* hexagonal mercury oxide, point defect Be_Hg, 8.33% Be doping: r2SCAN+rVV10 (remark: doubtful) calculated widest gap near the Fermi level 1.309 eV, calculated gap between filled and empty levels 1.309 eV; vs observed: undoped HgO (montroydite, Pnma): band gap 1.9 eV
* Ti2MnFePt2Al2 (space group P-4m2): r²SCAN (remark: doubtful) density of states within about 0.4 eV of the Fermi level 0.701 states/eV per atom, spin polarisation near the Fermi level -21.90 %, largest spin moment on one atom 3.086 μB
* Pb2CdO2Br2 (space group C2/m): r2SCAN+rVV10 volume 22.9 Å³/atom
* (100)-oriented Sc2Mn2Ga2C surface (space group C2/m), 8.7 Å thin film: HSE06 (remark: doubtful: it includes the strain energy of another functional's geometry) surface energy -0.28 J/m2
* Rb2VCl5Br (space group I4mm), point defect Cr_V, site fraction 1/4: HSE12 density of states within about 0.4 eV of the Fermi level 0.007 states/eV per atom, net spin moment of the cell 5 μB, largest spin moment on one atom 2.908 μB
* MgPb4S2Se3 (space group R3m): r²SCAN volume 26.5 Å³/atom
* Ta5C2N3 (space group Cm), neutral point defect V_C (site 1 of 2), 30 atoms per supercell: r²SCAN density of states within about 0.4 eV of the Fermi level 0.403 states/eV per atom
* Ta2TiNi3Al18 (space group C2): EAM (force field) transverse speed of sound in a polycrystal 2.544 km/s, elastic Debye temperature 337.2 K
* ScPdIn2 (space group C2/m): GGA-PBEsol (remark: doubtful: it relaxed to a cell whose proportions differ from the given one's by over 8%) lowest optical phonon at the zone centre (negative if imaginary) 57.54 cm⁻¹
* (110)-oriented RbKCl2 surface (space group Fm-3m), 10.8 Å thin film: PBEsol+D3 electron affinity 1.35 eV
* HfFePtAl (space group F-43m), (110) surface, 10.9 Å film: GGA-PBEsol (remark: doubtful) surface energy 1.93 J/m2
* W7MoN8 (space group P2), neutral W vacancy (site 4 of 4), 32-atom cell, from the pure elements: GGA-PBEsol formation energy -2.17 eV
* Ti2Sn (space group I4/mmm), neutral point defect Ti_Sn, 27-atom host supercell, Sn-rich regime: N12 (remark: doubtful: it includes the strain energy of another functional's geometry) formation energy 1.97 eV
* Ca5Zn4Ge (space group P4/mmm): GGA-PBEsol (remark: without LO-TO splitting) highest zone-center phonon frequency 187 cm-1
* In4Ga3Sb7 (space group R3), neutral point defect Sb_i, 28 atoms per supercell: r2SCAN+D3(BJ) calculated gap between filled and empty levels 0.000 eV
* LaRh6Ge4 (space group P-6m2), point defect Si_Ge (9-fold site), 8.33% Si doping: GAM density of states within about 0.4 eV of the Fermi level 0.425 states/eV per atom
* La2PtAl (space group R3m): r²SCAN volume 25.6 Å³/atom
* SmRu3B2 (space group P6/mmm), point defect La_Sm, site fraction 1/6: PET-OMat-S (machine-learned potential) substitution energy 0.16 eV
* Zr2AuC (space group Cmcm), (100) surface, 6.5 Å film: HISS density of states within about 0.2 eV of the Fermi level 0.537 states/eV per atom
* GdCd2 (space group P6/mmm), Lu substituting for Gd, 25% Lu: LDA (VWN) density of states within about 0.4 eV of the Fermi level 1.390 states/eV per atom, spin polarisation near the Fermi level -48.71 %, net spin moment of the cell 22.01 μB, largest spin moment on one atom 7.039 μB
* K2PbSnAs2 (space group P3m1), neutral point defect V_K (3-fold site), 24 atoms per supercell: DD-r2SCANH (remark: doubtful: the moment doesn't fit the electron count, so bands are partly filled on this k-mesh) calculated widest gap near the Fermi level 0.474 eV, calculated gap between filled and empty levels 0.000 eV, net spin moment of the cell 0.501 μB, largest spin moment on one atom 0.037 μB
* Sn3SiC2 (space group P1): GGA-PBEsol calculated band gap 0.00 eV
* Bi5SbSe3Te6 (space group Cm): r2SCAN+D3(BJ) mean electron effective mass 0.13 m_e
* (100)-oriented MgLaPd2Zn surface (space group I-4m2), 6.0 Å thin film: r²SCAN surface energy 1.13 J/m2